Calculated properties

r²SCAN+rVV10 run on CsFeAlH6 (C2/m) finished: crystal density = 2.94 g/cm3, energy relative to competing phases = -13 meV atom⁻¹, cohesive energy (E_coh) = 2.83 eV atom⁻¹
r2SCAN meta-GGA run on CdIn2GeN4 (Pnma) finished: crystal density = 6.71 g/cm3, energy relative to competing phases = 29 meV atom⁻¹, cohesive energy (E_coh) = 3.69 eV atom⁻¹
r²SCAN+U run on Pd3CuO6 (Cmmm, #65) finished: crystal density = 7.27 g/cm3, energy relative to competing phases = -23 meV atom⁻¹, D(E_F) = 0.03 per eV per atom
r²SCAN+rVV10 run on Bi4Sm3 (P4/nmm, #129) finished: crystal density = 9.56 g/cm3, energy relative to competing phases = 62 meV atom⁻¹, D(E_F) = 0.46 per eV per atom
rev-vdW-DF2 run on TaSe (R-3m, #166) finished: crystal density = 10.34 g/cm3, energy relative to competing phases = 61 meV atom⁻¹, D(E_F) = 0.37 per eV per atom
r2SCAN meta-GGA run on Li2PtO3 (Fddd) finished: crystal density = 7.65 g/cm3, energy relative to competing phases = -78 meV atom⁻¹, cohesive energy (E_coh) = 4.39 eV atom⁻¹
r2SCAN meta-GGA run on Os4MgSc5 (P4/m, #83) finished: crystal density = 9.64 g/cm3, energy relative to competing phases = 49 meV atom⁻¹, cohesive energy (E_coh) = 5.76 eV atom⁻¹, D(E_F) = 0.55 per eV per atom
r2SCAN meta-GGA run on SnZnCu4 (F-43m, #216) finished: crystal density = 8.83 g/cm3, cohesive energy (E_coh) = 3.36 eV atom⁻¹, D(E_F) = 0.20 per eV per atom
r2SCAN meta-GGA run on Ir6WV (P-6m2, #187) finished: crystal density = 20.40 g/cm3, energy relative to competing phases = -8 meV atom⁻¹, cohesive energy (E_coh) = 7.37 eV atom⁻¹, D(E_F) = 0.48 per eV per atom
r²SCAN+rVV10 run on SbAsS3 (Pnma, #62) finished: crystal density = 4.17 g/cm3, cohesive energy (E_coh) = 3.23 eV atom⁻¹ [experimental value: SbAsS3 (getchellite, P21/c): density = 4.01 g/cm³ (X-ray density from cell)]
r2SCAN meta-GGA run on Ta4SrO11 (P6322, #182) finished: crystal density = 7.81 g/cm3, energy relative to competing phases = -15 meV atom⁻¹, cohesive energy (E_coh) = 7.28 eV atom⁻¹
r²SCAN+U run on Ta2SnCoO8 (Cmmm, #65) finished: crystal density = 7.93 g/cm3, energy relative to competing phases = 28 meV atom⁻¹
r2SCAN meta-GGA run on BeMgS2 (Pna21, #33) finished: crystal density = 2.22 g/cm3, energy relative to competing phases = 55 meV atom⁻¹, cohesive energy (E_coh) = 4.25 eV atom⁻¹
r2SCAN meta-GGA run on InBO2 (P1, #1) finished: crystal density = 4.14 g/cm3, cohesive energy (E_coh) = 5.46 eV atom⁻¹
r2SCAN meta-GGA run on AgScV2Te4 (Pmna) finished: crystal density = 6.40 g/cm3, energy relative to competing phases = 48 meV atom⁻¹, cohesive energy (E_coh) = 3.91 eV atom⁻¹
r²SCAN+rVV10 run on SmOBr (P4/nmm, #129) finished: crystal density = 6.66 g/cm3, energy relative to competing phases = -141 meV atom⁻¹ [experimental value: density = 6.616 g/cm³]
r2SCAN meta-GGA run on Li2Ni5TiO8 (Immm) finished: crystal density = 5.62 g/cm3, energy relative to competing phases = 20 meV atom⁻¹, cohesive energy (E_coh) = 5.15 eV atom⁻¹
r²SCAN+D4 run on Cd2Te3Br4 (P-3m1) finished: crystal density = 5.43 g/cm3, energy relative to competing phases = 46 meV atom⁻¹
r2SCAN meta-GGA run on MgCsH3 (P63/mmc, #194) finished: crystal density = 3.13 g/cm3, energy relative to competing phases = 0 meV atom⁻¹, cohesive energy (E_coh) = 2.21 eV atom⁻¹
r2SCAN meta-GGA run on Sn3CuTa2Zr3 (P63/mcm, #193) finished: crystal density = 9.87 g/cm3, energy relative to competing phases = 26 meV atom⁻¹, cohesive energy (E_coh) = 5.55 eV atom⁻¹, D(E_F) = 0.61 per eV per atom
r²SCAN+U run on La2FeInO6 (C2/m) finished: crystal density = 6.87 g/cm3, energy relative to competing phases = 42 meV atom⁻¹
r2SCAN meta-GGA run on RuGaAl (Fdd2) finished: crystal density = 7.93 g/cm3, energy relative to competing phases = -15 meV atom⁻¹, cohesive energy (E_coh) = 4.86 eV atom⁻¹
vdW-DF3-opt2 run on Tc2PdO8 (P-4, #81) finished: crystal density = 3.90 g/cm3, energy relative to competing phases = 18 meV atom⁻¹
r²SCAN+rVV10 run on Er3AsSeS (Imm2, #44) finished: crystal density = 8.66 g/cm3, energy relative to competing phases = 12 meV atom⁻¹, D(E_F) = 0.36 per eV per atom
r²SCAN+D4 run on W2Si3As3S4 (P312, #149) finished: crystal density = 5.22 g/cm3, energy relative to competing phases = 24 meV atom⁻¹
r²SCAN+rVV10 run on PdRb6H2 (I4/mmm, #139) finished: crystal density = 2.35 g/cm3, cohesive energy (E_coh) = 1.66 eV atom⁻¹, D(E_F) = 0.421 per eV per atom
r²SCAN+rVV10 run on IrBeSbS2 (Pca21, #29) finished: crystal density = 7.56 g/cm3, energy relative to competing phases = 83 meV atom⁻¹, cohesive energy (E_coh) = 4.86 eV atom⁻¹
r²SCAN+rVV10 run on Nb2VPb5Te2 (P4/mmm) finished: crystal density = 9.78 g/cm3, cohesive energy (E_coh) = 4.04 eV atom⁻¹, D(E_F) = 0.611 per eV per atom
r2SCAN meta-GGA run on HfGeO4 (I41/amd, #141) finished: crystal density = 7.52 g/cm3, energy relative to competing phases = 24 meV atom⁻¹, cohesive energy (E_coh) = 6.40 eV atom⁻¹
r2SCAN meta-GGA run on TiZr5Hf6Ba12O36 (C2/m, #12) finished: crystal density = 7.23 g/cm3, energy relative to competing phases = 2 meV atom⁻¹, cohesive energy (E_coh) = 6.91 eV atom⁻¹
r2SCAN meta-GGA run on CoCuO2 delafossite finished: crystal density = 6.56 g/cm3, energy relative to competing phases = -57 meV atom⁻¹, cohesive energy (E_coh) = 4.69 eV atom⁻¹
r2SCAN meta-GGA run on ordered Mg0.25Zn0.75Au (P4/mmm, #123) finished: crystal density = 13.04 g/cm3, energy relative to competing phases = 7 meV atom⁻¹, D(E_F) = 0.22 per eV per atom